According to DFT (r2SCAN), NiFe3O6 (nickel iron oxide) [Cmmm, #65] (uniaxially strained by -3% along [001]) has a lattice parameter a of 7.313 Å, a cell length b of 9.699 Å, a unit-cell parameter c of 2.854 Å, a crystallographic density D_x of 5.287 g cm⁻³, a mean nearest-neighbor separation of 1.854 Å and a shortest bond length from Fe to its first coordination sphere of 1.783 Å.
At the GAM level, Zr3S2Te2Se2 [P1] (P1 order with 53% unlike pairs) (remark: doubtful: it includes the strain energy of another functional's geometry) shows an energy relative to the P1 ordering with 67% unlike pairs of 0.413 meV/atom.
At the DFT-PBEsol level, NbWAgCu [Pmm2] (remark: without LO-TO splitting) shows a maximum zone-center phonon frequency (no LO-TO splitting) of 244 cm⁻¹.
At the AM05 level, Ba2PtFeZn6 [Fm-3m] (remark: doubtful: it includes the strain energy of another functional's geometry) shows an E_f of -0.17 eV/atom.
According to PBEsol+DMFT, FeSiAl [I4mm, #107] has a computed band gap E_g of 0.00 eV.
According to r2SCAN+D3(BJ)-ATM, C10H10Cl4N2Zn [P21/c, #14] has a computed band gap E_g of 2.46 eV.
According to hybrid DFT (HSE06), Al3GaBP5 [Cm, #8] (+2% strain along [001], no Poisson relaxation) has a mean nearest-neighbor separation of 2.225 Å, a shortest bond length from B to its first coordination sphere of 1.997 Å and a distance from boron to the furthest atom in its first coordination sphere of 2.166 Å.
At the OFR2 level, LaRhPdSbAs [P4/nmm, #129] shows a near-Fermi-level density of states (DOS, window half-width ≈ 0.2 eV) of 0.440 states/eV per atom.
According to MACE-MPA-0 (machine-learned potential), MgLaPd4In2 [R-3m] has a cell volume per atom of 20.0 Å^3/atom.
According to DFT (r2SCAN), the Fe-Co-Ni compound FeCo3Ni2 [Cmmm, #65] has a bulk modulus B_0 of 207 GPa.
According to hybrid DFT (HSE06), YScO4 [Cm] (+1% biaxial strain in the (001) plane) has a cell volume per atom of 11.8 Å^3/atom.
According to DD-r2SCANH, C12H10Cl2ZnN2O4 [P-1] (on the lattice of C12H10Cl2HgN2O4) has a computed band gap E_g of 5.70 eV.
According to DFT-PBEsol, ZrNbW4Cr2N4 [I4mm, #107] (uniaxially strained by +2.4% along [001]) (remark: doubtful) has a strain energy of 9.099 meV/atom.
According to DFT (r2SCAN), ordered Cd0.2Zn0.8O [Immm, #71] has a distance from cadmium to the furthest atom in its first coordination sphere of 2.322 Å.
According to DFT-PBEsol, Mn5Pb2Al [I4/mmm] has an E_f of 0.42 eV/atom.
According to MS0, In4AlP4Sb [Imm2, #44] has a computed E_g (direct) of 0.664 eV.